TASK gives MoIr3 (P63/mmc) (remark: not checked against measurements) a Sharvin conductance per unit area through the (0001) plane of 0.789 ×10¹⁵ S/m², a Sharvin conductance per unit area through the (10-10) plane of 0.774 ×10¹⁵ S/m², a Sharvin conductance per unit area through the (11-20) plane of 0.770 ×10¹⁵ S/m², a Sharvin conductance per unit area through the (10-11) plane of 0.871 ×10¹⁵ S/m² and a ballistic conductance per area, mean over all planes of 0.830 ×10¹⁵ S/m².
r2SCAN+rVV10 gives the reaction In(CH3)3(g) + H* → In(CH3)2* + CH4(g) (exchange with a surface group; the molecule's C atom bonds to the surface group's H atom, and the rest of the molecule stays on the surface) at a surface Al atom on H-covered AlN(0001) (H on three top atoms in four, 1.00 nm² cell) (remark: not checked against measurements; other bonds change too) an energy of reaction between isolated reactants and isolated products of -3.18 eV.
harmonic transition-state theory on optB88-vdW//rev-vdW-DF2 gives the reaction SiF2* → SiF* + F* on Si-terminated TaSi2(10-12) (remark: the same calculation in rev-vdW-DF2 missed its lab check on barriers; the surface itself rearranges) a lg(k_fwd/s⁻¹) at 200 °C of 7.1, a lg(k_fwd/s⁻¹) at 300 °C of 7.9, a lg(k_fwd/s⁻¹) at 400 °C of 8.5, a log10 of the reverse rate constant in s⁻¹ at 300 °C, per site at unit coverages of 7.8 and a base-10 logarithm of the reactive sticking coefficient at 300 °C of 0.0.
r2SCAN meta-GGA gives an O atom (neighbours Ga at 1.85 Å (which has 3 O), Ga at 1.89 Å (4 O), In at 2.16 Å (5 O); 3.09 Å from the defect) at an O vacancy (charge +1; the missing O was bonded to 1 In, 1 Ga and 2 Zn; nearest metals Ga at 1.9 Å, Zn at 2.2 Å, Zn at 2.3 Å, In at 2.4 Å and Zn at 3.3 Å) in amorphous InGaZnO4 (remark: a learned potential made the glass; it may ionize in a larger cell; this form is never the stable one in HSE06) a Ns↑ − Ns↓ in the atom's PAW sphere of 0.007 electrons and a p-orbital spin population in the atom's PAW sphere of 0.042 electrons.
RPBE//r2SCAN+rVV10 predicts that the reaction H* + H* → H2(g) (recombinative desorption) at the two atoms of one dimer (Ge-H and Ge-H) on otherwise clean Si(001)-2×1, with its top two layers of Ge (2.36 nm² slab cell) (remark: not checked against measurements; other bonds change too; the surface rearranged as it relaxed) has a reaction energy to the separated products of 0.66 eV, a reaction energy to the adsorbed products, before desorption of 0.70 eV and a desorption energy of the gaseous product of -0.04 eV.
r2SCAN with HSE06 band edges predicts that Ge_C in 4H-silicon carbide (2b site, 4 Si neighbours, mean distance 1.88 Å, μi = μi(elemental phase)) (remark: not converged with the cell's size; not checked against measurements) has a formation energy with the Fermi level at midgap of 4.69 eV and a most stable charge state with the Fermi level at midgap of 0.00 e.
transition-state theory on r2SCAN+rVV10 predicts that Si2Cl6 adsorbed on a full inhibitor layer of aniline (bound by aniline → C6H6N* + ½ H2; 2.0 per nm²), less one molecule per cell, on clean tungsten (110) surface (1.48 nm² surface unit cell, gas-phase pressure of 10 Pa) (remark: not checked against measurements; a better pose may have been missed; with estimated vibrations) has a log10 θ_mol,eq (fractional, non-reactive) at 400 °C of -7.8.
r2SCAN+rVV10 predicts that BF3 adsorbed on Si(110), with one H on each top Si atom (coverage 0.80 per nm², intact) has an E_def(surface) of 0.01 eV, a deformation energy of the adsorbate of 0.01 eV, an interaction energy of the strained adsorbate and surface in the distortion/interaction analysis of -0.22 eV, a nonlocal dispersion component of E_ads of -0.11 eV, a change in zero-point energy upon adsorption of 0.01 eV and a highest harmonic vibrational frequency of the adsorbate of 1448 cm-1.